DFT results

With DD-PBE0 on HSE06 geometries, we obtain for a nearest-neighbor V_C–Al_C pair in diamond (carbon) (charge -1, spin 1, about D3d symmetry, nucleus: C with 4 C at 1.51 to 1.55 Å, 1.51 Å from the atom with the most spin, mean of 12 alike) a ¹³C Fermi contact term a of -2.85 MHz, an anisotropic ¹³C HFC A_aniso (A∥ = A_iso + 2A_aniso) of 0.85 MHz and a net unpaired spin inside the atomic Voronoi polyhedron of 0.007 electrons.

Calculations on Cu_Si in 3C-carborundum (F-43m) (3C polytype, charge -2, spin 1/2, about C1 symmetry, nucleus: C with 3 Si at 1.81 to 1.84 Å and 1 Cu at 2.01 Å, 2.01 Å from the atom with the most spin) with DD-PBE0 on HSE06 geometries yield a ¹³C Fermi contact term a of 32.9 MHz, an anisotropic ¹³C HFC A_aniso (A∥ = A_iso + 2A_aniso) of 15.1 MHz and a net unpaired spin inside the atomic Voronoi polyhedron of 0.154 electrons.